Computed values

* Si at the Σ17 (530)[001] symmetric tilt grain boundary in bcc Mo, substituting on the most open Mo site, one solute atom per 0.87 nm²: r²SCAN (remark: this method missed its lab check) E_seg relative to a substitutional site in bulk Mo (negative if bound) -0.07 eV